We ran DFT (r2SCAN) on CoFeO(AsO$_4$) in C2/c and found that its largest altermagnetic splitting is 0.31 eV, its mean altermagnetic splitting is 0.063 eV and its lead of the best altermagnetic order over the best other is 80.2 meV per magnetic atom. When MnGeIrO$_6$ in P-42$_1$m is calculated with DFT (r2SCAN), the largest altermagnetic splitting is 0.36 eV, the mean altermagnetic splitting is 0.073 eV and the lead of the best altermagnetic order over the best other is 14.0 meV per magnetic atom. We ran r2SCAN+U on CrSbO$_3$ in Pnma and found that its largest altermagnetic splitting is 0.22 eV, its mean altermagnetic splitting is 0.045 eV and its lead of the best altermagnetic order over the best other is 0.7 meV per magnetic atom. We ran DFT (r2SCAN) on Li$_2$Mn$_2$OTe$_2$ in I4/mmm and found that its largest altermagnetic splitting is 1.18 eV, its mean altermagnetic splitting is 0.446 eV and its lead of the best altermagnetic order over the best other is 0.9 meV per magnetic atom.